Calculated properties

DFT-PBE predicts that the (0001) surface plane of phenacite-type trigermanium tetranitride (4.7 Å thick film) has a surface formation energy of 2.00 J/m^2.
WC gives the (001) surface plane of rock-salt germanium carbide (15.2 Å thick film) (remark: doubtful: it includes the strain energy of another functional's geometry) a surface formation energy of 0.89 J/m^2.
RPBE predicts that the (11$\bar{2}$0) surface plane of beta-copper monochloride (5.6 Å thick film) has a surface formation energy of -0.07 J/m^2.
DFT-PBE predicts that the (11$\bar{2}$0) surface plane of HfMoN$_2$ in P$\bar{6}$m2 (4.4 Å thick film) (remark: doubtful: it includes the strain energy of another functional's geometry) has a surface formation energy of 2.33 J/m^2.
SevenNet-l3i5 (machine-learned potential) predicts that the (110) surface of zinc-blende InSb in F-43m (9.2 Å film) has a surface formation energy of 0.27 J/m^2.
SCAN gives the (10-11) surface of hcp Cu in P63/mmc (9.8 Å film) (remark: doubtful: it includes the strain energy of another functional's geometry) a surface formation energy of 1.67 J/m^2. As measured, Cu (Fm-3m) has a mean surface energy of 1.7 J/m² (approximate, solid-vapour).
DFT (LDA) gives the (111) surface plane of cuprite red copper oxide (7.2 Å thick film) a surface formation energy of 1.10 J/m^2.
PET-MAD-S 1.6 (machine-learned potential) gives the (001) surface plane of θ-aluminum(III) oxide in C2/m (5.5 Å thick film) a surface formation energy of 1.16 J/m^2. Experimentally, Al2O3 (phase not stated) has a mean surface energy of 0.905 J/m² (face).
DFT-PBE predicts that the (11-20) surface of Sn2SSe in R-3m (6.3 Å film) has a surface formation energy of 0.45 J/m^2.
DFT-r2SCAN gives the (110) surface plane of CrTi$_3$ZrN$_5$ in I4mm (6.4 Å thick film) (remark: doubtful: it includes the strain energy of another functional's geometry) a surface formation energy of 1.25 J/m^2.
DFT-PBEsol predicts that the (001) surface plane of HfPdSi in Pnma (15.0 Å thick film) has a surface formation energy of 2.63 J/m^2.
revPBE+D3(BJ) predicts that the (11$\bar{2}$0) surface plane of A7 elemental antimony (6.6 Å thick film) (remark: doubtful: it includes the strain energy of another functional's geometry) has a surface formation energy of 0.84 J/m^2.
PET-OMAD-S (machine-learned potential) gives the (10$\bar{1}$0) surface plane of dihafnium sulfide (Hf$_2$S) in P6$_3$/mmc (11.6 Å thick film) a surface formation energy of 1.97 J/m^2.
DFT-PBEsol predicts that the (110) surface of ZrCoBi in F-43m (4.4 Å film) (remark: doubtful: it includes the strain energy of another functional's geometry) has a surface formation energy of 1.53 J/m^2.
DFT-PBE predicts that the (110) surface plane of B3 aluminium antimonide (13.1 Å thick film) (remark: doubtful: it includes the strain energy of another functional's geometry) has a surface formation energy of 0.55 J/m^2.
DFT (LDA) gives the (100) surface plane of BaSrBi in I4/mmm (7.6 Å thick film) (remark: doubtful: it includes the strain energy of another functional's geometry) a surface formation energy of 0.66 J/m^2.
DFT-r2SCAN gives the (110) surface plane of Sc$_2$Ta$_2$GaAs in F222 (9.1 Å thick film) a surface formation energy of 1.84 J/m^2.
DFT (LDA) gives the (100) surface plane of Ta$_5$VC$_6$ in C2/m (6.6 Å thick film) a surface formation energy of 1.83 J/m^2.
PET-MAD-S 1.6 (machine-learned potential) gives the (100) surface plane of AuCd-type MoIr (8.9 Å thick film) a surface formation energy of 2.81 J/m^2.
DFT-PBEsol gives the (110) surface plane of ordered Ta$_{0.5}$Nb$_{0.5}$C in P4/mmm (8.9 Å thick film) a surface formation energy of 1.78 J/m^2.
PET-OMAD-S (machine-learned potential) predicts that the (11$\bar{2}$0) surface plane of 15R-zinc monosulfide (7.7 Å thick film) has a surface formation energy of 0.48 J/m^2.
PET-OMat-S (machine-learned potential) gives the (11-20) surface of CoAl in R-3m (9.4 Å film) a surface formation energy of 1.86 J/m^2.
DFT-r2SCAN gives the (0001) surface plane of hcp elemental thallium (5.6 Å thick film) (remark: doubtful: it includes the strain energy of another functional's geometry) a surface formation energy of 0.44 J/m^2. In experiments on Tl (phase not stated), the mean surface energy is 0.56 J/m² (553 K).
MACE-MPA-0 (machine-learned potential) predicts that the (001) surface plane of AgCu$_2$Sn in Cmcm (8.8 Å thick film) has a surface formation energy of 0.71 J/m^2.
rVV10 predicts that the (101) surface plane of stishovite (silicon(IV) oxide) (6.8 Å thick film) (remark: doubtful: it includes the strain energy of another functional's geometry) has a surface formation energy of 2.07 J/m^2. Experimentally, SiO2 (phase not stated) has a mean surface energy of 0.3 J/m².
PET-OMAD-S (machine-learned potential) gives the (11$\bar{2}$0) surface plane of ordered Sn$_{0.5}$Ge$_{0.5}$ in P6$_3$/mmc (4.1 Å thick film) a surface formation energy of 0.55 J/m^2.
PET-OMat-S (machine-learned potential) predicts that the (11$\bar{2}$0) surface plane of PtPdSi$_4$ in R$\bar{3}$m (8.7 Å thick film) has a surface formation energy of 0.89 J/m^2.
rVV10 gives the (10-10) surface of ZrN in P63/mmc (5.5 Å film) (remark: doubtful: it includes the strain energy of another functional's geometry) a surface formation energy of 2.20 J/m^2.
DFT-PBE predicts that the (010) surface plane of ordered WGe$_{0.5}$Si$_{1.5}$ in Amm2 (11.5 Å thick film) has a surface formation energy of 2.09 J/m^2.
DFT-PBEsol gives the (11-20) surface of FePd in R-3m (4.0 Å film) a surface formation energy of 2.06 J/m^2.
DFT-r2SCAN gives the (010) surface of CoNiGeSi in Pmc21 (11.8 Å film) (remark: doubtful: it includes the strain energy of another functional's geometry) a surface formation energy of 2.11 J/m^2.
PET-OMAD-S (machine-learned potential) predicts that the (11-20) surface of InGaSb2 in P3m1 (9.1 Å film) has a surface formation energy of 0.39 J/m^2.